First-principles data

At the r2SCAN+rVV10 level, triclinic C₂₆H₃₂N₁₀NiS₂ (P1̄, triclinic) shows an average QTAIM charge of Ni of 1.32 e, an average QTAIM charge of C of 0.35 e, an average QTAIM charge of N of -1.34 e, an average QTAIM charge of H of 0.08 e and an average QTAIM charge of S of 0.11 e.

According to r2SCAN+rVV10, monoclinic La₆SiAs₂Te₃ (C2/m, monoclinic) has an absorptive part of the interband relative permittivity at 0.5 eV of 1.3, an absorptive part of the interband relative permittivity at 0.75 eV of 1.6, an absorptive part of the interband relative permittivity at 1 eV of 2.0, an absorptive part of the interband relative permittivity at 1.25 eV of 3.8, an absorptive part of the interband relative permittivity at 1.5 eV of 5.0 and an absorptive part of the interband relative permittivity at 2 eV of 4.0.

At the r2SCAN level, tetragonal Cu₄Ce₃As₄O₂ (I4/mmm, tetragonal) shows a formation energy from the elements of -1.49 eV/atom.

According to r2SCAN, monoclinic Y₆P₃Se₂S (C2/m, monoclinic) has an avg. Bader vol. (Y) of 15.4 Å^3, an avg. Bader vol. (P) of 30.4 Å^3, an avg. Bader vol. (Se) of 31.7 Å^3 and an avg. Bader vol. (S) of 29.3 Å^3.

At the r2SCAN level, monoclinic Pd₄Ba₃As₄ (C2/m, monoclinic) shows a R(450 nm) of 29 %, a R(550 nm) of 37 %, a R(633 nm) of 40 % and a R(650 nm) of 40 %.

According to r2SCAN, orthorhombic Ag₃Zr₂Sc₃ (Immm, orthorhombic) (remark: metallic, and in good metals electrons carry most of the heat) has a B/G of 3.03, a longitudinal sound velocity of 4.41 km/s, a shear wave velocity of 2.11 km/s, an average sound velocity of 2.37 km/s, a T_Debye of 257 K and a minimum lattice thermal conductivity of 0.63 W m⁻¹ K⁻¹.

At the r2SCAN level, tetragonal ZnRh₂Fe (P4/mmm, tetragonal) shows a CIE 1976 lightness of 83, a CIE a* of 2, a b* value of 0.00 and a colour coordinate C* (CIELAB) of 2.

According to r2SCAN, orthorhombic CuBiO₂ (Immm, orthorhombic) has an electron band mass of 0.40 m0.

At the HSE06 level, orthorhombic C₄H₁₆Cl₆N₂Ti (Pnnm, orthorhombic) shows a calculated minimum direct band gap of 3.60 eV and a calculated fundamental gap including spin–orbit effects of 3.59 eV.

At the r2SCAN level, CoSi3P3 (P21) shows a C11 of 291 GPa, a C12 of 27.4 GPa, a C13 of 61.1 GPa, a C22 of 300 GPa, a C23 of 36.5 GPa and a C33 of 299 GPa.

At the r2SCAN level, rhombohedral SnAs₃ (R3̄m, rhombohedral) shows a C11 of 106 GPa, a C12 of 29.8 GPa, a C13 of 27.3 GPa, a C33 of 45.3 GPa, a C44 of 21.4 GPa and a C14 of 10.7 GPa.

According to r2SCAN, Rh4Ir2Pd (R-3m) has a small-sphere absorption in water over the 400–700 nm range of 7.1 μm²/μm³ and a small-sphere absorption in water over the 700–1350 nm range of 1.5 μm²/μm³.